Simulation summary

| formula | space group | lab value | method | superconducting critical temperature T_c (anisotropic Migdal–Eliashberg) [K] |
|---|---|---|---|---|
| Ba₂AlGeSi₂ | P6̄m2, #187 | - | anisotropic Eliashberg theory in PBEsol | 7.0 |
| Y₂Ru₂In | P4/mbm, #127 | - | anisotropic Eliashberg theory in PBEsol | 4.0 |
| ThOs₂ | Fd3̄m, #227 | - | anisotropic Eliashberg theory in PBEsol | 4.2 |
| RaBaPt | R3m, #160 | - | anisotropic Eliashberg theory in PBEsol | 0.0 |
| Ac₂PdTl₄In₄ | P4/mmm, #123 | - | anisotropic Eliashberg theory in PBEsol | 0.5 |
| La₃SnC | Pm3̄m, #221 | - | anisotropic Eliashberg theory in PBEsol | 7.6 |
| Ti₂Be | I4/mcm, #140 | - | anisotropic Eliashberg theory in PBEsol | 0.3 |
| Zr6BiSb | Pm-3 | - | anisotropic Eliashberg theory in PBEsol | 12.2 |
| CuS₂ | Pnnm, #58 | CuS2 (pyrite type, Pa-3): superconducting temperature 1.56 K (superconducting below this temperature) | anisotropic Eliashberg theory in PBEsol | 0.5 |
| BaPdSn₃ | I4mm, #107 | - | anisotropic Eliashberg theory in PBEsol | 0.0 |
| HfSn2 | P6222 | - | anisotropic Eliashberg theory in PBEsol | 0.0 |
| AuZnGe | F-43m | - | anisotropic Eliashberg theory in PBEsol | 1.1 |
| ThBeB | P6̄m2, #187 | - | anisotropic Eliashberg theory in PBEsol | 6.8 |
| LuBC | Cmcm, #63 | - | anisotropic Eliashberg theory in PBEsol | 0.0 |
| LaTh2 | P-3m1 | - | anisotropic Eliashberg theory in PBEsol | 6.1 |
| LiRh6BeP3 | P-6m2 | - | anisotropic Eliashberg theory in PBEsol | 0.1 |
| Ba₂RhH₄ | I4/mmm, #139 | - | anisotropic Eliashberg theory in PBEsol | 0.0 |
| LiPdSb | F4̄3m, #216 | - | anisotropic Eliashberg theory in PBEsol | 1.0 |
| Li2Mg3As3 | I-4m2 | - | anisotropic Eliashberg theory in PBEsol | 0.7 |
| Ba₂Cu₂Ga | P3̄m1, #164 | - | anisotropic Eliashberg theory in PBEsol | 2.5 |
| antiperovskite Ni₃CdN | - | - | anisotropic Eliashberg theory in PBEsol | 9.2 |
| Li₂Cu₃Be | P4/mmm, #123 | - | anisotropic Eliashberg theory in PBEsol | 0.0 |
| BaAu₂ | P6/mmm, #191 | - | anisotropic Eliashberg theory in PBEsol | 0.0 |
| LiSn | I2₁3, #199 | - | anisotropic Eliashberg theory in PBEsol | 3.4 |